First-principles data

- ZnNiYSi2 [I-4m2, tetragonal], (114) slab, without spin polarization: r2SCAN E_surf 1.57 J/m^2
- RuTa3 [Fm-3m, cubic], (211) slab: r2SCAN E_surf 3.05 J/m^2